Computed values

Task: estimate the harmonic transition-state theory on r²SCAN+rVV10//rev-vdW-DF2 result for the decomposition of chemisorbed or physisorbed CH2CHC to surface-bound CHCHC and H on Si/Ti-terminated Ti5Si3(0001) (remark: the same calculation in rev-vdW-DF2 missed its lab check on barriers; run without spin, with rev-vdW-DF2's change with spin added; the program warned about an electronic state).
Answer: log10 of the rate constant of the forward reaction in s⁻¹ at 200 °C 5.7, log10 of the rate constant of the forward reaction in s⁻¹ at 300 °C 7.0, log10 of the rate constant of the forward reaction in s⁻¹ at 400 °C 7.9 and log10 kb (s⁻¹ per site, unit coverages) at 300 °C -6.1

Task: estimate the harmonic transition-state theory on optB88-vdW//rev-vdW-DF2 result for the elementary step CH3CH2OH* ⟶ CH2CH2OH* + H* on a Ru(0001) surface precovered with 1,5-cyclooctadiene at 1.3 nm⁻² (1.59 nm² cell, cod: 1,5-cyclooctadiene) (remark: the same calculation in rev-vdW-DF2 missed its lab check on clean surfaces' barriers).
Answer: log10 of the rate constant of the forward reaction in s⁻¹ at 200 °C 4.4, log10 of the rate constant of the forward reaction in s⁻¹ at 300 °C 5.7, log10 of the rate constant of the forward reaction in s⁻¹ at 400 °C 6.6 and log10 kb (s⁻¹ per site, unit coverages) at 300 °C 5.8

Q: What does harmonic transition-state theory on optB88-vdW//rev-vdW-DF2 give for the reaction Cu(hfac)(cod)* → Cu(hfac)* + cod* on Al-terminated θ-CuAl2(001) precovered with 3.8 CH3 per nm² (1.83 nm² cell, cod: 1,5-cyclooctadiene, hfac: hexafluoroacetylacetonate) (remark: the same calculation in rev-vdW-DF2 missed its lab check on clean surfaces' barriers; the surface itself rearranges; a bond is so stretched that an adsorbate may be little more than its pieces; an adsorbed state may be short-lived; it may split as it lands; the saddle has no imaginary mode on a rigid slab; the search may have missed a lower arrangement of the layer; may be too fast, as any rise to the separated fragments isn't counted; further bonds break past the saddle)?
A: The log10 of the rate constant of the forward reaction in s⁻¹ at 200 °C is 3.9, the log10 of the rate constant of the forward reaction in s⁻¹ at 300 °C is 5.5 and the log10 of the rate constant of the forward reaction in s⁻¹ at 400 °C is 6.6.

Q: What does harmonic transition-state theory on optB88-vdW//rev-vdW-DF2 give for Rh(CH2CHCH2)(CO)2* ⟶ Rh(CH2CHCH2)(CO)* + CO* on Al/Rh-terminated RhAl(110) with a CH3 areal density of 5.9 per nm² (1.01 nm² cell) (remark: the same calculation in rev-vdW-DF2 missed its lab check on clean surfaces' barriers; the saddle has no imaginary mode on a rigid slab; may be too fast, as any rise to the separated fragments isn't counted)?
A: The log10 of the rate constant of the forward reaction in s⁻¹ at 200 °C is 9.0, the log10 of the rate constant of the forward reaction in s⁻¹ at 300 °C is 9.6, the log10 of the rate constant of the forward reaction in s⁻¹ at 400 °C is 10.1 and the log10 of the unblocked reaction probability per gas-surface encounter at 300 °C (no blocking by the layer) is 0.0.

Q: What does harmonic transition-state theory on optB88-vdW//rev-vdW-DF2 give for the reaction SiCl3N(CH3)2* → SiCl2N(CH3)2* + Cl* on Mo/Si-terminated tetragonal MoSi2(110) (remark: the same calculation in rev-vdW-DF2 missed its lab check on barriers; no saddle was found on the path)?
A: The log10 of the rate constant of the forward reaction in s⁻¹ at 200 °C is 13.0, the log10 of the rate constant of the forward reaction in s⁻¹ at 300 °C is 13.0, the log10 of the rate constant of the forward reaction in s⁻¹ at 400 °C is 13.1, the log10 kb (s⁻¹ per site, unit coverages) at 300 °C is 6.8 and the log10 γ at 300 °C, γ = reaction probability per gas-surface collision is 0.0.

Task: estimate the harmonic transition-state theory on RPBE//rev-vdW-DF2 result for the elementary step CH2CH(CH)O* + O* → CHCH(CH)O* + OH* on Ir(100).
Answer: log10 of the forward rate constant in site⁻¹ s⁻¹ at 200 °C and unit coverages 3.1, log10 of the forward rate constant in site⁻¹ s⁻¹ at 300 °C and unit coverages 4.8, log10 of the forward rate constant in site⁻¹ s⁻¹ at 400 °C and unit coverages 6.1 and log10 kb (s⁻¹ per site, unit coverages) at 300 °C 3.2

Q: What does harmonic transition-state theory on RPBE//rev-vdW-DF2 give for the decomposition of surface-bound CH3NC(CH3)NCH2 to surface-bound CH3CNCH3 and CH2N on aluminum-terminated Ni2Al3(10-11) (remark: a much lower path may exist)?
A: The log10 of the rate constant of the forward reaction in s⁻¹ at 200 °C is -3.7, the log10 of the rate constant of the forward reaction in s⁻¹ at 300 °C is -0.8, the log10 of the rate constant of the forward reaction in s⁻¹ at 400 °C is 1.2, the log10 kb (s⁻¹ per site, unit coverages) at 300 °C is -0.9 and the log10 γ at 300 °C, γ = reaction probability per gas-surface collision is 0.0.

Task: estimate the harmonic transition-state theory on RPBE//rev-vdW-DF2 result for the decomposition of surface-bound CH2CH(CH2)NC(CH3)NC(CH2)CH2 to surface-bound CH3CNCH(CH2)CH2 and CH2C(CH2)N on aluminum-terminated NiAl(100).
Answer: log10 of the rate constant of the forward reaction in s⁻¹ at 200 °C 1.1, log10 of the rate constant of the forward reaction in s⁻¹ at 300 °C 3.1, log10 of the rate constant of the forward reaction in s⁻¹ at 400 °C 4.5 and log10 kb (s⁻¹ per site, unit coverages) at 300 °C -5.0

Task: estimate the harmonic transition-state theory on optB88-vdW//rev-vdW-DF2 result for CO* → C* + O* at the Co/Si-terminated CoSi(100) surface covered beforehand by 3.4 CO per square nanometre (1.17 nm² cell) (remark: the same calculation in rev-vdW-DF2 missed its lab check on clean surfaces' barriers).
Answer: log10 of the rate constant of the forward reaction in s⁻¹ at 200 °C -16.6, log10 of the rate constant of the forward reaction in s⁻¹ at 300 °C -11.7, log10 of the rate constant of the forward reaction in s⁻¹ at 400 °C -8.2 and log10 of the unblocked reaction probability per gas-surface encounter at 300 °C (no blocking by the layer) -9.8

Task: estimate the harmonic transition-state theory on r²SCAN+rVV10//rev-vdW-DF2 result for hydrogen transfer to the surface (SiH2I2* → SiHI2* + H*) on Si-terminated NbSi2(10-12) with an initial Si adatom density of 13.7 nm⁻² (1.53 nm² cell) (remark: the same calculation in rev-vdW-DF2 missed its lab check on clean surfaces' barriers; the layer has a lower arrangement that the search missed).
Answer: log10 of the rate constant of the forward reaction in s⁻¹ at 200 °C 7.2, log10 of the rate constant of the forward reaction in s⁻¹ at 300 °C 8.1, log10 of the rate constant of the forward reaction in s⁻¹ at 400 °C 8.7, log10 kb (s⁻¹ per site, unit coverages) at 300 °C -1.2 and log10 γ at 300 °C, γ = reaction probability per gas-surface collision -3.6

Q: What does harmonic transition-state theory on optB88-vdW//rev-vdW-DF2 give for the elementary step H2* → 2 H* on the Al/Sc-terminated (111) surface of Al3Sc bearing 6.0 preadsorbed I per nm² (1.16 nm² cell) (remark: the same calculation in rev-vdW-DF2 missed its lab check on clean surfaces' barriers)?
A: The log10 of the rate constant of the forward reaction in s⁻¹ at 200 °C is 4.7, the log10 of the rate constant of the forward reaction in s⁻¹ at 300 °C is 5.5, the log10 of the rate constant of the forward reaction in s⁻¹ at 400 °C is 6.1, the log10 kb (s⁻¹ per site, unit coverages) at 300 °C is 4.3 and the log10 of the unblocked reaction probability per gas-surface encounter at 300 °C (no blocking by the layer) is -5.9.

Q: What does harmonic transition-state theory on optB88-vdW//rev-vdW-DF2 give for the reaction AlH3(N(CH3)3)* → AlH3* + N(CH3)3* on Al-terminated γ-TiAl(110) precovered with 6.6 I per nm² (1.37 nm² cell) (remark: the same calculation in rev-vdW-DF2 missed its lab check on clean surfaces' barriers; the layer rearranges into a higher form than its reference, and a lower one may exist; it may split as it lands; the surface itself rearranges; may include a further rebuilding of the surface; no saddle, and the path may rise further; may be too fast, as any rise to the separated fragments isn't counted)?
A: The log10 of the rate constant of the forward reaction in s⁻¹ at 200 °C is 3.6, the log10 of the rate constant of the forward reaction in s⁻¹ at 300 °C is 5.5 and the log10 of the rate constant of the forward reaction in s⁻¹ at 400 °C is 6.8.

Task: estimate the harmonic transition-state theory on r²SCAN+rVV10//rev-vdW-DF2 result for the reaction RuCl2(CO)3* + H* → RuCl(CO)3* + HCl* on Ru/Si-terminated CsCl-type RuSi(110) precovered with 10.3 H per nm² (0.97 nm² cell) (remark: the same calculation in rev-vdW-DF2 missed its lab check on clean surfaces' barriers; an adsorbed state may be short-lived; may be too fast, as any rise to the separated fragments isn't counted).
Answer: log10 of the forward rate constant in site⁻¹ s⁻¹ at 200 °C and unit coverages -3.6, log10 of the forward rate constant in site⁻¹ s⁻¹ at 300 °C and unit coverages -0.6 and log10 of the forward rate constant in site⁻¹ s⁻¹ at 400 °C and unit coverages 1.5

Q: What does harmonic transition-state theory on r²SCAN+rVV10//rev-vdW-DF2 give for the decomposition of chemisorbed or physisorbed HfBr2 to surface-bound HfBr and Br on Hf/N-terminated HfN(100) (remark: the same calculation in rev-vdW-DF2 missed its lab check on barriers)?
A: The log10 of the rate constant of the forward reaction in s⁻¹ at 200 °C is 1.3, the log10 of the rate constant of the forward reaction in s⁻¹ at 300 °C is 3.3, the log10 of the rate constant of the forward reaction in s⁻¹ at 400 °C is 4.7 and the log10 kb (s⁻¹ per site, unit coverages) at 300 °C is 9.0.

Q: What does harmonic transition-state theory on r²SCAN+rVV10//rev-vdW-DF2 give for the formation of CH3* and SiH3* from SiH3CH3* on the Si-terminated (111) face of NiSi2 precoated with silicon at 15.6 at./nm² (1.15 nm² cell) (remark: the same calculation in rev-vdW-DF2 missed its lab check on clean surfaces' barriers)?
A: The log10 of the rate constant of the forward reaction in s⁻¹ at 200 °C is -8.0, the log10 of the rate constant of the forward reaction in s⁻¹ at 300 °C is -4.6, the log10 of the rate constant of the forward reaction in s⁻¹ at 400 °C is -2.3 and the log10 γ at 300 °C, γ = reaction probability per gas-surface collision is -17.3.

Task: estimate the harmonic transition-state theory on optB88-vdW//rev-vdW-DF2 result for the reaction Mo(PhEt)2* → Mo(cyclo[C(CHCH3)CHCHCHCHCH])(PhEt)* + H* on Mo(321) precovered with 7.8 O per nm² (1.67 nm² cell, PhEt: ethylbenzene) (remark: the same calculation in rev-vdW-DF2 missed its lab check on clean surfaces' barriers; a pose with a barely broken bond is lower; an adsorbate's ring lies on the surface, and has nearly left its metal; an adsorbed state may be short-lived; may be too fast, as any rise to the separated fragments isn't counted).
Answer: log10 of the rate constant of the forward reaction in s⁻¹ at 200 °C 7.3, log10 of the rate constant of the forward reaction in s⁻¹ at 300 °C 8.2 and log10 of the rate constant of the forward reaction in s⁻¹ at 400 °C 8.9

Task: estimate the harmonic transition-state theory on rev-vdW-DF2 result for the decomposition of chemisorbed or physisorbed CH3NHCH2 to surface-bound CH3NHCH and H on Co/Si-terminated CoSi2(110) (remark: this method missed its lab check on barriers; the barrier may be too low, as DFT didn't follow the whole path).
Answer: log10 of the rate constant of the forward reaction in s⁻¹ at 200 °C 2.5, log10 of the rate constant of the forward reaction in s⁻¹ at 300 °C 4.4, log10 of the rate constant of the forward reaction in s⁻¹ at 400 °C 5.7 and log10 kb (s⁻¹ per site, unit coverages) at 300 °C 6.3

Q: What does harmonic transition-state theory on r²SCAN+rVV10//rev-vdW-DF2 give for hydrogen loss from adsorbed CH3CH(CH2)NCHCH (CH3CH(CH2)NCHCH* → CH3C(CH2)NCHCH* + H*) on the Ni/Si-terminated NiSi(010) slab with bulk axes b < a < c (remark: the same calculation in rev-vdW-DF2 missed its lab check on barriers)?
A: The log10 of the rate constant of the forward reaction in s⁻¹ at 200 °C is 4.5, the log10 of the rate constant of the forward reaction in s⁻¹ at 300 °C is 6.0, the log10 of the rate constant of the forward reaction in s⁻¹ at 400 °C is 7.1 and the log10 kb (s⁻¹ per site, unit coverages) at 300 °C is 6.2.

Q: What does harmonic transition-state theory on optB88-vdW//rev-vdW-DF2 give for the elementary step *RhCl(PF3)2 + *Al(CH3)2 → *Al(CH3)2Cl + *Rh(PF3)2 on the Rh(100) surface (remark: the same calculation in rev-vdW-DF2 missed its lab check on barriers; a bond is so stretched that an adsorbate may be little more than its pieces)?
A: The log10 of the forward rate constant in site⁻¹ s⁻¹ at 200 °C and unit coverages is 9.9, the log10 of the forward rate constant in site⁻¹ s⁻¹ at 300 °C and unit coverages is 10.3 and the log10 of the forward rate constant in site⁻¹ s⁻¹ at 400 °C and unit coverages is 10.5.

Task: estimate the harmonic transition-state theory on optB88-vdW//rev-vdW-DF2 result for Al–I bond scission in Al(Me-amd)I2* yielding Al(Me-amd)I* + I* on the Al/Ir termination of IrAl(110) (Me-amd: N,N'-dimethylacetamidinate) (remark: the same calculation in rev-vdW-DF2 missed its lab check on barriers; an adsorbate has partly split; the barrier may be too low, as DFT didn't follow the whole path).
Answer: log10 of the rate constant of the forward reaction in s⁻¹ at 200 °C 11.8, log10 of the rate constant of the forward reaction in s⁻¹ at 300 °C 11.9 and log10 of the rate constant of the forward reaction in s⁻¹ at 400 °C 12.1

Task: estimate the harmonic transition-state theory on RPBE//rev-vdW-DF2 result for the reaction NiCp(NO)* → Ni(NO)* + (Cp)* on Ni(111) (remark: only an estimate, as no saddle converged).
Answer: log10 of the rate constant of the forward reaction in s⁻¹ at 200 °C -1.5, log10 of the rate constant of the forward reaction in s⁻¹ at 300 °C 0.9, log10 of the rate constant of the forward reaction in s⁻¹ at 400 °C 2.6 and log10 γ at 300 °C, γ = reaction probability per gas-surface collision -11.8

Task: estimate the harmonic transition-state theory on optB88-vdW//rev-vdW-DF2 result for the CH3O* → CH3* + O* step on Al-terminated D0₂₃-ZrAl3(110) (remark: the same calculation in rev-vdW-DF2 missed its lab check on barriers).
Answer: log10 of the rate constant of the forward reaction in s⁻¹ at 200 °C 1.3, log10 of the rate constant of the forward reaction in s⁻¹ at 300 °C 3.5, log10 of the rate constant of the forward reaction in s⁻¹ at 400 °C 5.1 and log10 kb (s⁻¹ per site, unit coverages) at 300 °C -6.9

Task: estimate the harmonic transition-state theory on optB88-vdW//rev-vdW-DF2 result for the reaction Ti(N(CH3)2)2Cl2* → Ti(N(CH3)2)2Cl* + Cl* on Al-terminated Al3Ti(110) precovered with 7.1 CH3 per nm² (1.4 nm² cell) (remark: the same calculation in rev-vdW-DF2 missed its lab check on clean surfaces' barriers; an adsorbed state may be short-lived; the layer has a lower arrangement that the search missed; the layer rearranges into a higher form than its reference, and a lower one may exist; the search may have missed a lower arrangement of the layer; the layer is metastable; only an estimate, as no saddle converged; may be too fast, as any rise to the separated fragments isn't counted).
Answer: log10 of the rate constant of the forward reaction in s⁻¹ at 200 °C 3.5, log10 of the rate constant of the forward reaction in s⁻¹ at 300 °C 5.0 and log10 of the rate constant of the forward reaction in s⁻¹ at 400 °C 5.9

Q: What does harmonic transition-state theory on rev-vdW-DF2 give for the reaction Sc(MeCp)3* → Sc(cyclo[C(CH2)CHCHCHCH])(MeCp)2* + H* on Sc/Si-terminated ScSi(010) (axes c < a < b) (remark: this method missed its lab check on barriers; an adsorbed state has a lower form, perhaps behind a barrier)?
A: The log10 of the rate constant of the forward reaction in s⁻¹ at 200 °C is 5.0, the log10 of the rate constant of the forward reaction in s⁻¹ at 300 °C is 6.3 and the log10 of the rate constant of the forward reaction in s⁻¹ at 400 °C is 7.3.